{"formula": "In₂Te₅(II)", "case": "two-dimensional crystal, 2L", "xc": "vdW-DF-cx", "electron effective mass [m_e]": 0.24}
{"formula": "V₂Pt₂S₃Se₅", "sg": "P1, #1", "case": "Sb dopant on a vanadium site (next to 3 S and 3 Se), 1 out of 4", "xc": "rVV10", "substitution energy [eV]": 2.03}
{"formula": "Mg2NiSi", "sg": "P63/mmc", "case": "(11-20) surface, 8.2 Å film", "xc": "PBEsol", "density of states within about 0.2 eV of the Fermi level [states/eV per atom]": 0.266}
{"formula": "(112̄0)-oriented intermetallic Co₄Cu₃ surface", "sg": "R3̄m, #166", "case": "thickness t = 6.2 Å", "xc": "r2SCAN", "mean distance to the nearest neighbour [Å]": 2.376, "distance between the film's outermost nuclei [Å]": 4.930, "shortest distance between two atoms [Å]": 2.324}
{"formula": "(101̄0)-oriented intermetallic Ba₂MgAu₆Al surface", "sg": "R3̄m, #166", "case": "thickness t = 7.9 Å", "xc": "LDA", "remark": "doubtful: it includes the strain energy of another functional's geometry", "surface energy [J/m2]": 0.94}
{"formula": "SrNb₂O₆ (strontium niobium oxide)", "sg": "P3̄1m, #162", "xc": "HSE06", "formation energy [eV/atom]": -3.02}
{"formula": "(110)-oriented intermetallic Hf₂MoPd surface", "sg": "Fm3̄m, #225", "case": "thickness t = 6.9 Å", "xc": "r2SCAN", "work function [eV]": 4.28}
{"formula": "SrNi₃Ge₂ (strontium nickel germanide)", "sg": "P6₃/mmc, #194", "xc": "HSE06", "density of states within about 0.4 eV of the Fermi level [states/eV per atom]": 0.375}